First-principles data

formula & symmetry & system & functional & remark & result \\
\hline
Mo$_2$GaC(11$\bar{2}$0) slab & R3m & 9.0 Å film & r2SCAN & - & density of electronic states g(E) within roughly 0.2 eV on either side of the Fermi level 0.717 states/eV per atom \\
PtPd$_4$Bi & - & slab cut parallel to the (010) plane, about 8 Å thick (on the ordered crystal's own axes) & PBEsol & - & density of electronic states g(E) within roughly 0.2 eV on either side of the Fermi level 0.968 states/eV per atom \\
SrMgAg$_2$Zn$_2$(11$\bar{2}$0) slab & P$\bar{3}$m1 & 9.0 Å film & r2SCAN & doubtful & density of electronic states g(E) within roughly 0.2 eV on either side of the Fermi level 0.476 states/eV per atom \\
Br₆Tl₂W & I4/m, tetragonal & - & BEEF-vdW & - & density of electronic states g(E) within roughly 0.2 eV on either side of the Fermi level 1.220 states/eV per atom \\
Mg$_5$Pd$_6$Sn(001) slab & P2/m & 13.2 Å film & r2SCAN & - & density of electronic states g(E) within roughly 0.2 eV on either side of the Fermi level 0.382 states/eV per atom \\
MnPdAl$_2$ & P4/mmm & - & vdW-DF-C09 & - & density of electronic states g(E) within roughly 0.2 eV on either side of the Fermi level 0.447 states/eV per atom; average Fermi velocity 4.370 10⁵ m/s; spin polarization P close to the Fermi level -44.64 %; highest spin magnetic moment among all atomic sites 2.097 μB \\
Au$_2$AgZn(110) slab & P4/mmm & 4.2 Å film & r2SCAN+D3(BJ) & - & density of electronic states g(E) within roughly 0.2 eV on either side of the Fermi level 0.242 states/eV per atom \\
MgZr$_2$Au$_3$ & - & slab cut parallel to the (101) plane, about 12 Å thick ({301} on the underlying tetragonal axes), with Hg for the outermost Au & r2SCAN & - & density of electronic states g(E) within roughly 0.2 eV on either side of the Fermi level 0.770 states/eV per atom \\
MgLa2N2 & I4/mmm & (101) surface, 10.8 Å film & MS0 & - & density of electronic states g(E) within roughly 0.2 eV on either side of the Fermi level 0.459 states/eV per atom \\
MgVGe(100) slab & P4/nmm & 3.8 Å film & r2SCAN & - & density of electronic states g(E) within roughly 0.2 eV on either side of the Fermi level 1.001 states/eV per atom \\
MgLaZn$_2$In(100) slab & I$\bar{4}$m2 & 4.4 Å film & HSE12+SOC & - & density of electronic states g(E) within roughly 0.2 eV on either side of the Fermi level 0.644 states/eV per atom \\
Sn2HgBi2 & P-1 & - & LDA & - & density of electronic states g(E) within roughly 0.2 eV on either side of the Fermi level 0.480 states/eV per atom \\
Sc$_4$Pd$_2$Ag & - & slab cut parallel to the (0001) plane, about 15 Å thick (on the ordered crystal's own axes) & PBEsol & - & density of electronic states g(E) within roughly 0.2 eV on either side of the Fermi level 0.995 states/eV per atom \\
CaCuAs(11$\bar{2}$0) slab & P$\bar{6}$m2 & 10.2 Å film & LDA & - & density of electronic states g(E) within roughly 0.2 eV on either side of the Fermi level 0.215 states/eV per atom \\
TiSTe & R-3m & sheet, 2 layers & rVV10 & - & density of electronic states g(E) within roughly 0.2 eV on either side of the Fermi level 0.615 states/eV per atom \\
MnRh2Ga & Fm-3m & (110) surface, 8.4 Å film & HISS & - & density of electronic states g(E) within roughly 0.2 eV on either side of the Fermi level 0.194 states/eV per atom; spin polarization P close to the Fermi level -42.89 %; highest spin magnetic moment among all atomic sites 4.473 μB \\